PtFe8 (#139), non-spin-polarized; SOGGA; mean density of states in a window of roughly ±0.2 eV centred on EF: 1.628 states/eV per atom
Mo2TaB2 (#127); PET-OMat-S (machine-learned potential); cell volume per atom: 12 Å3/atom
BiY2S2 (#139); HSE06 (remark: doubtful: the cell is unstable against strain in DFT); elastic constant C11: 50.48 GPa; elastic constant C12: 57.59 GPa; elastic constant C13: 18.48 GPa; elastic constant C33: 51.26 GPa; elastic constant C44: -10.86 GPa
Zn4PbS2Te3 (#8), at the lattice parameters of CdZn4S2Te3; PBEsol; harmonic average of the effective mass of holes over crystal directions: 0.857 m_0